Simulation summary

With rev-vdW-DF2, we obtain for MoOCl4 on NH-precovered Mo(110) (10.7 NH/nm²) (1.12 nm² cell) (remark: the layer rearranges into a higher form than its reference, and a lower one may exist) a minimum Mo-Mo bond length between adsorbate and surface of 2.95 angstrom, a shortest adsorbate-to-substrate Cl–Mo bond distance of 2.54 angstrom, a shortest adsorbate-to-substrate O–Mo bond distance of 2.06 angstrom, a maximum Mo-Cl bond length within the adsorbate of 2.53 angstrom and a Mo-O bond length of the adsorbed species of 2.09 angstrom.